{"compound": "aqueous cleavage of the Si-O bond of Si(OH)3-OH by HF with H3PO4", "system": "3 additional explicit water molecules, 1 M preassociated etchant, associative pathway", "method": "r2SCAN-D4/SMD//B3LYP-D4", "remark": "this method missed its lab check; in ωB97M-V/SMD it lies below a neighboring minimum, so is no barrier from that side", "ΔG‡(TS2, H transfer) measured from the separated reactants at 25 °C [kJ/mol]": 14.3}
{"compound": "H2SO4-induced splitting of MoO2(OH)-OMoO2OH (MoO3 model cluster) at its Mo–O bond under aqueous conditions", "system": "3 additional explicit water molecules, 1 M preassociated etchant, incoming ligand binds to the metal first", "method": "ωB97M-V/SMD//B3LYP-D4", "remark": "this method missed its lab check; no saddle was found, so a constrained structure stands in for it; in ωB97M-V/SMD it lies below a neighboring minimum, so is no barrier from that side; includes the metal's uptake of water; the metal may hold too few waters; forms with a further bridge, which can be much lower, were left out", "ΔG of TS2 vs. separated reactants (Mo–O cleavage, 25 °C) [kJ/mol]": 37.5}
{"compound": "the aqueous cleavage of the Si-N bond of Si(NH2)3-NHSiH3 (a cluster model of silicon nitride) by HF2⁻", "system": "3 further explicit waters, etchant at 1 mol/L, associative path", "method": "DLPNO-CCSD(T)/CBS//B3LYP-D4 plus ωB97M-V/SMD solvation", "remark": "this method missed its lab check; in ωB97M-V/SMD it lies below a neighboring minimum, so is no barrier from that side", "ΔG‡(TS2, H transfer) measured from the separated reactants at 25 °C [kJ/mol]": 33.3}
{"compound": "oxidation by aqueous H2O2 of the Si–Si bond in silicon modeled as a SiH2(OH)–Si(SiH3)3 cluster", "system": "3 additional explicit water molecules, 1 M etchant, stepwise oxidation", "method": "ωB97M-V/SMD//B3LYP-D4", "remark": "this method missed its lab check; in ωB97M-V/SMD it lies below a neighboring minimum, so is no barrier from that side", "Gibbs free energy of TS2 (2 H transfers) relative to the separated reactants at 25 °C [kJ/mol]": 69.4}
{"compound": "aqueous cleavage of the B-O bond of B(OH)2-OSi(OH)3 (a cluster model of borosilicate glass) by acetic acid", "system": "associative attack at 1 molar etchant, with 3 more water molecules included explicitly", "method": "ωB97M-V/C-PCM//B3LYP-D4", "remark": "this method missed its lab check; in ωB97M-V/SMD it lies below a neighboring minimum, so is no barrier from that side", "ΔG‡(TS2, H transfer) measured from the separated reactants at 25 °C [kJ/mol]": 56.6}
{"compound": "combined attack of HF and H3O⁺ on an Y(OH)F(H2O)-OY(OH)2(H2O) cluster representing Y2O3 with Y–O bond rupture in aqueous medium", "system": "3 additional explicit water molecules, 1 M preassociated etchant, incoming ligand binds to the metal first", "method": "ωB97M-V/SMD//B3LYP-D4", "remark": "this method missed its lab check; in ωB97M-V/SMD it lies below a neighboring minimum, so is no barrier from that side; includes the metal's uptake of water; the metal may hold too few waters; forms with a further bridge, which can be much lower, were left out", "ΔG of TS2 vs. separated reactants (Y–O cleavage, 25 °C) [kJ/mol]": -187.9}
{"compound": "Si–Si scission by HF2⁻(aq) at SiH(OH)-Si in a Si(100) cluster model (edge site, H-terminated Si10 cage)", "system": "associative attack at 1 molar etchant, with 3 more water molecules included explicitly", "method": "PBE0-D3(BJ)/SMD//B3LYP-D4", "remark": "this method missed its lab check; the vibrations don't confirm a saddle", "G_rel of the second TS (Si–Si bond rupture, 25 °C, zero at the isolated reactants) [kJ/mol]": 61.3}
{"compound": "the aqueous cleavage of the Si-O bond of Si(OH)2F-OSi(OH)3 (a cluster model of SiO2) by acid hydrolysis with H3O⁺", "system": "3 further explicit waters, etchant at 1 mol/L, associative path", "method": "ωB97M-V/SMD//B3LYP-D4", "remark": "this method missed its lab check; in ωB97M-V/SMD it lies below a neighboring minimum, so is no barrier from that side; probably too high, as the hydronium must stay beside the bond", "ΔG‡(TS2, H transfer) measured from the separated reactants at 25 °C [kJ/mol]": 70.2, "relative Gibbs energy of the third transition state (hydrogen transfer, 25 °C, separated reactants = 0) [kJ/mol]": 78.9, "G(TS4) − G(separated reactants) for Si-O cleavage at 25 °C [kJ/mol]": 74.2}
{"compound": "aqueous-phase reaction in which HO2⁻ oxidizes the Ge-Ge bond of the germanium model cluster Ge(GeH3)F2-GeH3", "system": "3 additional explicit water molecules, 1 M etchant, stepwise oxidation", "method": "ωB97M-V/C-PCM//B3LYP-D4", "remark": "this method missed its lab check; probably too high, as this functional overestimates saddles with a long O-O bond", "TS2 free energy relative to the sum of the isolated reactants (Ge-O forms as Ge-Ge and O-O break with H transfer, T = 25 °C) [kJ/mol]": 45.2}
{"compound": "aqueous etch step in which H2O cleaves the Si-Si bond of SiH2(OH)-Si(GeH3)3 (cluster model of SiGe)", "system": "microsolvated by 3 additional waters, in pure water, direct adduct-free channel", "method": "LC-ωPBE-D3(BJ)/SMD//B3LYP-D4", "remark": "this method missed its lab check; in ωB97M-V/SMD it lies below a neighboring minimum, so is no barrier from that side", "ΔG‡(TS2, H transfer) measured from the separated reactants at 25 °C [kJ/mol]": 73.9}
{"compound": "the aqueous cleavage of the Si-O bond of Si(OSiH3)3-OH (a cluster model of SiO2) by H3PO4 with H3O⁺", "system": "3 further explicit waters, etchant at 1 mol/L, its parts already together, associative path", "method": "ωB97M-V/C-PCM//B3LYP-D4", "remark": "this method missed its lab check; in ωB97M-V/SMD it lies below a neighboring minimum, so is no barrier from that side", "ΔG of TS2 vs. separated reactants (Si–O cleavage, 25 °C) [kJ/mol]": 57.0}
{"compound": "H2PO4⁻-induced splitting of the B–O bond in the borosilicate glass model B(OH)2-OSi(OH)3 under aqueous conditions", "system": "associative attack at 1 molar etchant, with 3 more water molecules included explicitly", "method": "LC-ωPBE-D3(BJ)/SMD//B3LYP-D4", "remark": "this method missed its lab check; in ωB97M-V/SMD it lies below a neighboring minimum, so is no barrier from that side", "ΔG‡(TS2, H transfer) measured from the separated reactants at 25 °C [kJ/mol]": 28.0, "ΔG(separated reactants → B-O cleavage TS3) at 25 °C [kJ/mol]": 33.2}
{"compound": "the aqueous cleavage of the Ge-O bond of Ge(OH)3-OSiH3 (a cluster model of SiGe's oxide) by HF2⁻ with NH4⁺", "system": "3 further explicit waters, etchant at 1 mol/L, its parts already together, associative path", "method": "ωB97M-V/C-PCM//B3LYP-D4", "remark": "this method missed its lab check; in ωB97M-V/SMD it lies below a neighboring minimum, so is no barrier from that side", "ΔG‡(TS2, H transfer) measured from the separated reactants at 25 °C [kJ/mol]": 9.5}
{"compound": "H3PO4-promoted Si–O bond cleavage by water in the aluminum silicate cluster Si(OH)3-OAl(OH)2(H2O) in aqueous solution", "system": "associative attack at 1 molar etchant, with 3 more water molecules included explicitly", "method": "ωB97M-V/SMD//B3LYP-D4", "remark": "this method missed its lab check; in ωB97M-V/SMD it lies below a neighboring minimum, so is no barrier from that side; includes the metal's uptake of water; the metal may hold too few waters; forms with a further bridge, which can be much lower, were left out", "ΔG‡(TS2, H transfer) measured from the separated reactants at 25 °C [kJ/mol]": 48.2}
{"compound": "the aqueous cleavage of the Si-N bond of Si(NHSiH3)2(OH)-NHSiH3 (a cluster model of silicon nitride) by water (helped by NH4⁺)", "system": "3 further explicit waters, etchant at 1 mol/L, associative path", "method": "ωB97M-V/C-PCM//B3LYP-D4", "remark": "this method missed its lab check; in ωB97M-V/SMD it lies below a neighboring minimum, so is no barrier from that side", "ΔG of TS2 vs. separated reactants (Si–N cleavage, 25 °C) [kJ/mol]": 38.0}
{"compound": "hydrolytic scission of the Si–Si bond of the silicon model cluster Si(SiH3)F2-SiH3 in water with assistance from ethylenediamine (EDA)", "system": "associative attack at 1 molar etchant, with 3 more water molecules included explicitly", "method": "ωB97M-V/C-PCM//B3LYP-D4", "remark": "this method missed its lab check; in ωB97M-V/SMD it lies below a neighboring minimum, so is no barrier from that side", "ΔG‡(TS2, H transfer) measured from the separated reactants at 25 °C [kJ/mol]": -6.1}
{"compound": "the aqueous cleavage of the Si-F bond of Si(OSiH3)3-F (a cluster model of fluorinated SiO2) by water (helped by NH4⁺)", "system": "3 further explicit waters, etchant at 1 mol/L, associative path", "method": "r2SCAN-D4/SMD//B3LYP-D4", "remark": "this method missed its lab check; in ωB97M-V/SMD it lies below a neighboring minimum, so is no barrier from that side", "ΔG‡(TS2, H transfer) measured from the separated reactants at 25 °C [kJ/mol]": 48.4}
{"compound": "OH⁻ attack on the germanium model cluster GeH(GeH3)F-H in water with cleavage of the Ge–H bond", "system": "associative attack at 1 molar etchant, with 3 more water molecules included explicitly", "method": "LC-ωPBE-D3(BJ)/SMD//B3LYP-D4", "remark": "this method missed its lab check; no saddle was found, so a constrained structure stands in for it", "ΔG of TS2 vs. separated reactants (Ge–H cleavage, 25 °C) [kJ/mol]": 102.7}
{"compound": "the aqueous oxidation of the Ge-S bond of GeH2(OH)-SGeH3 (a cluster model of GeS2) by Br2", "system": "3 further explicit waters, etchant at 1 mol/L, multistep oxidation", "method": "ωB97M-V/SMD//B3LYP-D4", "remark": "this method missed its lab check; the vibrations don't confirm a saddle", "Gibbs energy of the second transition state relative to the separated reactants (Ge-O forms and Ge-S breaks, 25 °C) [kJ/mol]": 31.2}
{"compound": "HF-induced splitting of Si(OH)3-OSiH3 (SiO2 model cluster) at its Si–O bond under aqueous conditions", "system": "associative attack at 1 molar etchant, with 2 more water molecules included explicitly", "method": "PBE0-D3(BJ)/SMD//B3LYP-D4", "remark": "this method missed its lab check; in ωB97M-V/SMD it lies below a neighboring minimum, so is no barrier from that side", "ΔG‡(TS2, H transfer) measured from the separated reactants at 25 °C [kJ/mol]": 44.7, "ΔG(separated reactants → Si-O cleavage TS3) at 25 °C [kJ/mol]": 45.1}
{"compound": "the aqueous cleavage of the Ge-Si bond of Ge(GeH3)(SiH3)(OH)-SiH3 (a cluster model of SiGe) by OH⁻", "system": "3 further explicit waters, etchant at 1 mol/L, associative path", "method": "PBE0-D3(BJ)/SMD//B3LYP-D4", "remark": "this method missed its lab check; no saddle was found, so a constrained structure stands in for it", "ΔG of TS2 vs. separated reactants (Ge–Si cleavage, 25 °C) [kJ/mol]": 84.3}
{"compound": "Zn-O bond cleavage in Zn(OH)(H2O)2-OZn(OH)(H2O)2 (a cluster model for In, Ga, Zn or Sn oxides such as IGZO or ITO) by H2PO4⁻ in aqueous solution", "system": "3 extra explicit H2O, [etchant] = 1 M, incoming ligand coordinates to the metal first", "method": "r2SCAN-D4/SMD//B3LYP-D4", "remark": "this method missed its lab check; no saddle was found, so a constrained structure stands in for it; includes the metal's uptake of water; the metal may hold too few waters; forms with a further bridge, which can be much lower, were left out", "relative free energy of TS2 at 25 °C (Zn-O bond formation, separated reactants taken as zero) [kJ/mol]": -27.5}
{"compound": "silicon nitride wet-etch step in which aqueous H3O⁺ breaks the Si-N bond of the model cluster Si(OH)3-NH2 by acid hydrolysis", "system": "associative attack at 1 molar etchant, with 6 more water molecules included explicitly", "method": "ωB97M-V/C-PCM//B3LYP-D4", "remark": "this method missed its lab check; in ωB97M-V/SMD it lies below a neighboring minimum, so is no barrier from that side", "ΔG‡(TS2, H transfer) measured from the separated reactants at 25 °C [kJ/mol]": -13.4}
{"compound": "Si–N bond-breaking reaction between HF2⁻ and a cluster mimicking silicon nitride (Si(NH2)2F-NHSiH3) under aqueous conditions", "system": "associative attack at 1 molar etchant, with 6 more water molecules included explicitly", "method": "ωB97M-V/C-PCM//B3LYP-D4", "remark": "this method missed its lab check; in ωB97M-V/SMD it lies below a neighboring minimum, so is no barrier from that side", "Gibbs free energy of TS2 (2 H transfers) relative to the separated reactants at 25 °C [kJ/mol]": 15.2}
{"compound": "wet-etch step in which the Ge-O bond of the SiGe oxide model Ge(OH)3-OSiH3 is acid-hydrolyzed with aqueous H3O⁺", "system": "associative attack at 1 molar etchant, with 3 more water molecules included explicitly", "method": "DLPNO-CCSD(T)/CBS//B3LYP-D4 plus ωB97M-V/SMD solvation", "remark": "this method missed its lab check; in ωB97M-V/SMD it lies below a neighboring minimum, so is no barrier from that side; probably too high, as the hydronium must stay beside the bond", "ΔG‡(TS2, H transfer) measured from the separated reactants at 25 °C [kJ/mol]": 61.8}
{"compound": "neutral Si–N hydrolysis of Si(NH2)2F-NHSiH3 (Si3N4 cluster model) in water", "system": "1 further explicit water, in pure water, associative path", "method": "r2SCAN-D4/SMD//B3LYP-D4", "remark": "this method missed its lab check; in ωB97M-V/SMD it lies below a neighboring minimum, so is no barrier from that side", "ΔG‡(TS2, H transfer) measured from the separated reactants at 25 °C [kJ/mol]": 21.7, "relative Gibbs energy of the third transition state (hydrogen transfer, 25 °C, separated reactants = 0) [kJ/mol]": 24.2}
{"compound": "aqueous cleavage of the Si-O bond of Si(CH=CH2)(OH)2-OSiH3 (a cluster model of a low-k film or a silane's monolayer) by acid hydrolysis with H3O⁺", "system": "associative attack at 1 molar etchant, with 3 more water molecules included explicitly", "method": "ωB97M-V/C-PCM//B3LYP-D4", "remark": "this method missed its lab check; a structure keeps a stray imaginary mode; probably too high, as the hydronium must stay beside the bond", "ΔG(TS2, Si–O cleavage + H transfer) vs. separated reactants at 25 °C [kJ/mol]": 87.4}
{"compound": "cleavage of the Si–H bond in the SiGe cluster model Si(GeH3)(SiH3)(OH)-H by aqueous F⁻", "system": "associative attack at 1 molar etchant, with 3 more water molecules included explicitly", "method": "PBE0-D3(BJ)/SMD//B3LYP-D4", "remark": "this method missed its lab check; no saddle was found, so a constrained structure stands in for it", "ΔG of TS2 vs. separated reactants (Si–H cleavage, 25 °C) [kJ/mol]": 82.6}
{"compound": "the aqueous cleavage of the Sn-O bond of Sn(OH)3-OSi(OH)3 (a cluster model of a silicate of Sn) by HF with H3O⁺", "system": "3 further explicit waters, etchant at 1 mol/L, its parts already together, a path on which the metal first binds the new group", "method": "r2SCAN-D4/SMD//B3LYP-D4", "remark": "this method missed its lab check; in ωB97M-V/SMD it lies below a neighboring minimum, so is no barrier from that side; includes the metal's uptake of water; the metal may hold too few waters; forms with a further bridge, which can be much lower, were left out", "Gibbs free energy of TS2 (2 H transfers) relative to the separated reactants at 25 °C [kJ/mol]": -73.1}
{"compound": "Si–Ge bond cleavage in SiF3-GeH3 (a cluster model of SiGe) by OH⁻ in aqueous solution", "system": "associative attack at 1 molar etchant, with 3 more water molecules included explicitly", "method": "PBE0-D3(BJ)/SMD//B3LYP-D4", "remark": "this method missed its lab check; in ωB97M-V/SMD it lies below a neighboring minimum, so is no barrier from that side", "Gibbs free energy of TS2 (2 H transfers) relative to the separated reactants at 25 °C [kJ/mol]": 11.2, "Gibbs energy change from the isolated reactants to the fifth transition state (H transfer) at 25 °C [kJ/mol]": -38.2}
{"compound": "the aqueous cleavage of the Si-O bond of Si(OSiH3)2(SiH3)-OSiH3 (a cluster model of silicon's native oxide) by water", "system": "3 further explicit waters, in pure water, associative path", "method": "ωB97M-V/C-PCM//B3LYP-D4", "remark": "this method missed its lab check; in ωB97M-V/SMD it lies below a neighboring minimum, so is no barrier from that side", "ΔG(TS2, Si–O cleavage + H transfer) vs. separated reactants at 25 °C [kJ/mol]": 82.4}
{"compound": "the aqueous cleavage of the Si-O bond of Si(CH3)3-OSiH3 (a cluster model of a low-k organosilicate) by acetic acid", "system": "3 further explicit waters, etchant at 1 mol/L, associative path", "method": "ωB97M-V/SMD//B3LYP-D4", "remark": "this method missed its lab check; in ωB97M-V/SMD it lies below a neighboring minimum, so is no barrier from that side", "ΔG(TS2, Si–O cleavage + H transfer) vs. separated reactants at 25 °C [kJ/mol]": 105.8}